Computed values

monoclinic MnCdSe2 in Pm, no. 6, (100) plane strained biaxially by +3%, remaining dimensions unchanged
functional: LDA
mean electron mass: 0.12 m_e

tetragonal ZnCdTe2 in I4/mcm, no. 140
functional: PBEsol
energy of formation: 0.07 eV/atom

IrCo5 in Cmmm, -1% uniaxial strain along [100]
functional: PBEsol
lattice constant a: 3.511 Å
lattice constant b: 10.56 Å
lattice constant c: 3.564 Å
density: 12.24 g/cm³
mean distance to the nearest neighbour: 2.449 Å
shortest distance from Co to its first shell of neighbours: 2.420 Å

cubic Al2Pt in Fm-3m, no. 225, in the unit cell of PtIn2
functional: PBE
lowest optical phonon at the zone centre (negative if imaginary): 100.5 cm⁻¹

tetragonal TiCuRbN2 in P-4m2, no. 115, uniaxial strain ε = +1.5% along [100]
functional: PBE
hole mass (harmonic mean over directions): 1.310 m_e

SnSiC2 in P3m1, P3m1 order with 38% unlike pairs
functional: HSE06
theoretical band gap: 1.96 eV

Co5Cu in P-6m2, -1.5% biaxial strain in the (0001) plane
functional: LDA
density of states within about 0.2 eV of the Fermi level: 0.864 states/eV per atom
spin polarisation near the Fermi level: -58.60 %
largest spin moment on one atom: 1.570 μB

orthorhombic MoNb in Cmmm, no. 65, -1% (001) biaxial strain
functional: PBE
volume: 16.6 Å³/atom

orthorhombic Ti3SrBa2O9 in Pmm2, no. 25
functional: vdW-DF-cx
remark: doubtful: it includes the strain energy of another functional's geometry
energy of formation: -3.32 eV/atom

monoclinic Cu2NCl in C2, no. 5
functional: PET-OMAD-S (machine-learned potential)
remark: without LO-TO splitting
top optical phonon: 573 cm-1

rhombohedral Cd2PCl in R-3m, no. 166
functional: PBE
density: 5.226 g/cm³
mean distance to the nearest neighbour: 2.770 Å
lattice constant a: 4.047 Å
lattice constant c: 19.57 Å
mean distance from the P site to its 6 nearest neighbours: 2.677 Å

rhombohedral Sn4Ni3Co in R3, no. 146
functional: PBEsol
volume: 15.6 Å³/atom